First-principles data

Calculations on the (V_In + Mo_In) complex in bixbyite indium(III) oxide (charge +1, spin 1/2, on the In site with 6 O at a mean 2.18 Å and the In site with 6 O at a mean 2.19 Å, about C1 symmetry, nucleus: In with 6 O at 2.11 to 2.27 Å, 2.22 Å from the atom with the most spin) with HSE06 (remark: this charge is never the stable one; the sign means little, as η is near 1) yield an indium-115 quadrupole coupling constant eQV_zz/h of 188 MHz and a η_Q of 0.98.